According to r²SCAN on HSE06 geometries, a P atom occupying a Hf lattice site (P_Hf) in baddeleyite-type HfO2 (charge 0, spin 1/2, about C1 symmetry, nucleus: O with 1 P at 1.59 Å and 2 Hf at 2.19 to 2.22 Å, 1.59 Å from the atom with the most spin) (remark: this charge is never the stable one; in a test radical the isotropic part was over 25% off the all-electron value) has an isotropic ¹⁷O hyperfine coupling a of -26.0 MHz and an axial ¹⁷O hyperfine coupling b (A∥ = a + 2b) of -13.9 MHz. At the HSE06 level, C on Si's site next to a vacancy of Si in α-quartz SiO2 [P3221] (charge -3, spin 1/2, about C1 symmetry, nucleus: O with 1 Si at 1.60 Å, with the most spin) (remark: HSE06, which gave the structure, may spread the hole too far) shows an isotropic ¹⁷O hyperfine coupling a of -84.0 MHz, an axial ¹⁷O hyperfine coupling b (A∥ = a + 2b) of -93.7 MHz, a quadrupole coupling eQVzz/h of ¹⁷O of -9.81 MHz, a field-gradient asymmetry η of 0.65, a net spin on the atom (in its Voronoi cell) of 0.608 electrons and a net s spin on the atom (in its PAW sphere) of 0.014 electrons. According to DD-PBE0 on HSE06 geometries, an As atom occupying an Al lattice site (As_Al) in corundum (Al2O3) (charge +1, spin 1/2, about C3 symmetry, nucleus: O with 3 Al at 1.89 to 2.02 Å and 1 As at 2.00 Å, 2.0 Å from the atom with the most spin, mean of 3 alike) (remark: this charge is never the stable one) has an isotropic ¹⁷O hyperfine coupling a of -46.0 MHz, an axial ¹⁷O hyperfine coupling b (A∥ = a + 2b) of -14.3 MHz and a net spin on the atom (in its Voronoi cell) of 0.080 electrons.